Calculated properties

compound, case, theory, remark, result
surface reaction SiH2I* → SiHI* + H* on the Si-terminated IrSi(011) surface (axes b < a < c), -, optB88-vdW//rev-vdW-DF2, the same calculation in rev-vdW-DF2 missed its lab check, energy barrier for the surface reaction from the adsorbed initial state 0.22 eV
Al(NMe2)3 adsorbed on bare anatase TiO2(101), "coverage 0.86 per nm², reacted: split into AlC4H12N2 (on O and Ti) and C2H6N (on Ti), 1 Al-N bond opened", rev-vdW-DF2//r2SCAN+rVV10, "not checked against measurements; counts from the monomer, though the vapour can be largely dimers; other products may be lower", "adsorption energy with surface reaction, referenced to the gas-phase molecule (exothermic negative) -3.01 eV"
reaction of the OH⁻ ion with Ge(SiH3)3-H (a cluster model of SiGe) in water that breaks the Ge-H bond, "1 M etchant, +3 explicit H2O, direct reaction, no adduct formed", r2SCAN-D4/SMD//B3LYP-D4, this method missed its lab check; the change with temperature is unreliable; ωB97M-V's barriers for Ge and SiGe are far above those from measured etch rates, per-bond log10 TST rate (rate in s⁻¹) for 1 M etchant at T = 80 °C -5.2
HfO2 (polar orthorhombic Pca2₁) doped with Bi on 6.25% of the cation sublattice and charge-balanced by vacancies on 1.56% of O sites, "fully relaxed, one Hf30Bi2O63 SQS, uniform shift-across (SA) switching path through Pbcm, O passing through the cation planes", r2SCAN+rVV10, this method missed its lab check; real films switch at far lower fields, "ideal coercive field from the steepest point of the switching energy profile, forward 18.7 MV/cm; Ec,int from the path's maximum slope, backward direction 16.5 MV/cm"